Calculated properties

- the gas-phase ligand exchange Ru(CH2CHCH2)2(cod) + Si2H6 → RuH(CH2CHCH2)(cod) + CH2CHCH2SiH2SiH3, cod: 1,5-cyclooctadiene: ωB97X-D3(BJ) length of the newly formed Ru–H bond in the first product 1.53 angstrom, MBO(Ru–H) for the new bond in the first product 0.92, Hirshfeld atomic charge of ruthenium in product 1 0.35 e, interatomic distance R(Si-C) of the newly created bond in the second product 1.89 angstrom, Mayer bond order (MBO) of the newly formed Si–C bond in the second product 1.04, partial atomic charge (Hirshfeld) of the reaction-center Si in product 2 0.23 e